Simulation summary

Crystal  Space group  Theory  Remark  E_f [eV/atom]  measured
NiPdSi2  Pmn21  DFT-PBEsol  -  -0.56  -
MoWTaP3  Amm2  rVV10  -  -0.55  -
LiZrS2  R3m  DFT-PBEsol  doubtful: it includes the strain energy of another functional's geometry  -1.60  -
ordered W0.5Mo0.5N  P-3m1  DFT-PBE  doubtful: it includes the strain energy of another functional's geometry  -0.31  -
m-zirconia  -  DFT-PBE  -  -3.42  formation enthalpy = -258.2 kcal/mol (baddeleyite)
AgSrLaTeO6  F-43m  DFT-PBEsol  -  -1.87  -
Ti3VSi8  Cm  DFT-PBE  -  -0.49  -
Fe2Ba3O5S  P4/mmm  r²SCAN+rVV10  doubtful: it includes the strain energy of another functional's geometry  -2.32  -